Computed values

Task: estimate the an optimally tuned hybrid (PBE-based, with a spin-orbit correction) result for wolframite-type ScNbO4 (space group P2/c).
Answer: calculated excess of the least direct gap over the band gap, by the optimally tuned hybrid 0.04 eV

Task: estimate the an optimally tuned hybrid (PBE-based) result for O3-NaScO2.
Answer: calculated excess of the least direct gap over the band gap, by the optimally tuned hybrid 0.73 eV, tuned share of exact exchange at short range 27.7 % and spread of the Wannier function that it's tuned on 1.08 Å²

Q: What does an optimally tuned hybrid (PBE-based, with a spin-orbit correction) give for Zn4TeS3 (space group R3m)?
A: The calculated excess of the least direct gap over the band gap, by the optimally tuned hybrid is 0.00 eV.

Q: What does an optimally tuned hybrid (PBE-based, with a spin-orbit correction) give for rutile-type ZrO2?
A: The calculated excess of the least direct gap over the band gap, by the optimally tuned hybrid is 0.03 eV.